francium gallium bismuth oxide Fr2Ga2Bi2O in C2/m
functional: r2SCAN+D3(BJ)
volume: 32.8 Å³ per atom

intermetallic Mo3Al in Immm
functional: GGA-PBEsol
bulk modulus: 229 GPa

chromium germanide CrGe4 in Im-3m
functional: HISS
magnetic moment: 0.58 μB per atom

S2Sb2Se in R-3m, (0001)-plane biaxial strain: -0.75%
functional: r2SCAN+rVV10
volume: 25.1 Å³ per atom

lead scandium ruthenium oxide PbSc2RuO6 in R3
functional: r2SCAN+rVV10
volume: 12.6 Å³ per atom

P2SeVY4 in P2/m
functional: r2SCAN+D3(BJ)
remark: doubtful: it includes the strain energy of another functional's geometry
formation energy: -1.21 eV per atom

Al2Ga2N3Sb in Cmm2
functional: PBEsol+D3(BJ)
density of states within about 0.2 eV of the Fermi level: 0.323 states/eV per atom

ordered CdGe0.5Si0.5As1.5P0.5 in P1
functional: GGA-PBEsol
volume: 23.6 Å³ per atom

intermetallic VRu2Zn in Fm-3m, pressure: 10 GPa
functional: GGA-PBEsol
lowest optical phonon at the zone centre (negative if imaginary): 179.8 cm⁻¹

Zn3N2 in P-3m1
functional: HSE
volume: 11.0 Å³ per atom

molybdenum tantalum vanadium carbide Mo2TaVC2 in Cm, in the unit cell of Ti2TaVC2
functional: r2SCAN+SOC
density of states within about 0.2 eV of the Fermi level: 0.593 states/eV per atom

intermetallic ScAuZn2 in Fm-3m
functional: r²SCAN
density: 9.640 g/cm³
mean distance to the nearest neighbour: 2.752 Å
lattice constant a: 6.356 Å
mean distance from the Au site to its 12 nearest neighbours: 2.894 Å

yttrium indium sulfide YInS2 in P63/mmc
functional: MACE-MPA-0 (machine-learned potential)
elastic constant C44: 18.33 GPa
Poisson's ratio (Hill average): 0.217
longitudinal speed of sound in a polycrystal: 3.854 km/s
transverse speed of sound in a polycrystal: 2.317 km/s
elastic Debye temperature: 257.0 K

intermetallic Rh2PtCu2Al3 in Cmm2
functional: vdW-DF3-opt2
volume: 13.5 Å³ per atom

zirconium vanadium boride ZrVB4 in Immm
functional: GGA-PBEsol
volume: 9.0 Å³ per atom

AgBa2O6P in I4/m
functional: GGA-PBEsol
remark: doubtful: the cell is unstable against strain in DFT
elastic constant C11: 224.8 GPa
elastic constant C12: 70.14 GPa
elastic constant C13: 93.37 GPa
elastic constant C33: 126.3 GPa
elastic constant C44: -18.23 GPa